V2AsSe (P2_1/m) / DFT-PBEsol / net magnetization 0.00 Bohr magnetons per atom
Ba26TmO26N (Fm-3m) / DFT-PBEsol / ρ_calc 6.29 g/cm^3 / energy relative to competing phases 22 meV per atom
Mn4ScN5 (P3m1) / DFT-r2SCAN / incompressibility 162 GPa
Ti2Si3S (Cmcm) / DFT-r2SCAN / ρ_calc 4.02 g/cm^3 / energy relative to competing phases 32 meV per atom / cohesive energy Ec 5.17 eV/atom / electronic DOS g(EF) 0.20 per eV per atom
Y3PON4 (I4/mcm) / DFT-HSE06 / theoretical band gap 2.68 eV
Ba2MgMoO6 (Fm-3m) / r²SCAN+rVV10 / ρ_calc 6.21 g/cm^3 / cohesive energy Ec 5.89 eV/atom
Ca2NiO3Br (P4/nmm) / r²SCAN+rVV10 / exfoliation energy per unit area without the van der Waals term 3.4 meV/Å^2
RbLa4InTe4 (P2/m), (113) facet / r²SCAN+rVV10 / γ_surf 0.54 J/m2
In6As2Se5S (P1) / DFT-HSE06 / theoretical band gap 1.38 eV
Nb4C3Bi2 (P-3m1) / r²SCAN+rVV10 / ρ_calc 9.35 g/cm^3 / energy relative to competing phases 67 meV per atom / cohesive energy Ec 6.62 eV/atom / electronic DOS g(EF) 0.38 per eV per atom
Nb5As6 (P-6m2) / DFT-r2SCAN / net magnetization 0.00 Bohr magnetons per atom
CaSi2O5 (Pnma) / r²SCAN+rVV10 / ρ_calc 2.91 g/cm^3 / energy relative to competing phases 68 meV per atom / cohesive energy Ec 6.41 eV/atom
Na2BeSiSe4 (C2/c) / DFT-r2SCAN / net magnetization 0.00 Bohr magnetons per atom
Fe3Co (P4/mmm), (311) facet / DFT-r2SCAN / γ_surf 2.81 J/m2
Na7GdBe8AlO4(AsO4)7 (C2) / DFT-r2SCAN / incompressibility 67 GPa
Gd7Cu16ZnO32 (P1) / DFT-HSE06 (remark: the magnetic order is undecided) / net magnetization 1.00 Bohr magnetons per atom